Calculations on a two-dimensional structure of Al6Se5S (+0.5% biaxial strain in its plane) with DFT-PBEsol yield a mean nearest-neighbor separation of 2.411 Å, a geometric thickness (center to center of the outermost atoms) of 4.961 Å, a minimum first-shell distance around S of 2.332 Å and a longest S bond length in the first coordination shell of 2.332 Å. With DFT-r2SCAN, we obtain for fluorite IrO2 a mean nearest-neighbor separation of 2.134 Å, an a of 4.927 Å and a shortest interatomic distance involving Ir of 2.134 Å.